| Compound | Symmetry | Case | Theory | Remark | Computed band gap Eg [eV] |
|---|---|---|---|---|---|
| La2WO6 | Pmn21 | (100) surface, 11.0 Å film | HISS+SOC | - | 4.9 |
| KInS | Cmcm | (001) surface, 15.0 Å film | HISS | - | 1.0 |
| Ta3Cr | - | slab cut parallel to the (110) plane, ca. 9 Å thick, outermost chromium exchanged for tungsten | optPBE-vdW | - | 0.0 |
| ZrNbMo2Cr4C4 | I4mm, No. 107 | - | OFR2 | - | 0.0 |
| Sc2Fe3Cu | P63/mmc, No. 194 | - | HSE | - | 0.0 |
| IrGa2O6 | - | (010) film, about 10 Å thick (on the ordered crystal's own axes), with S for the outermost O | GGA-PBEsol | - | 0.0 |
| WMoSi2 | P4mm, No. 99 | (110) facet, 8.9 Å thick layer | MS-PBEl | - | 0.0 |
| VRu | - | slab cut parallel to the (110) plane, ca. 8 Å thick, outermost ruthenium exchanged for manganese | r²SCAN | doubtful | 0.0 |
| rhenium ditelluride | - | slab cut parallel to the (001) plane, thickness: approx. 13 Å | HSE | - | 0.0 |
| NaTiAlTaO6 | R3, No. 146 | - | QSGW | - | 3.1 |
| Ta2Ru5Rh | Amm2, No. 38 | - | HSE | - | 0.0 |
| Mg2Sc2MnS6 | C2/m, No. 12 | (110) facet, 15.7 Å thick layer | HSE | - | 2.4 |
| CuAgHgSiS4 | Pc, No. 7 | - | HSE | - | 1.7 |
| PbSnSSe | Cm, No. 8 | (010) facet, 18.8 Å thick layer | HSE | - | 1.1 |
| Sr2HfS4 | Pbam | (100) surface, 10.9 Å film | HSE12s+SOC | - | 2.3 |
| InAlGaP2As | C2, No. 5 | - | r²SCAN | - | 1.7 |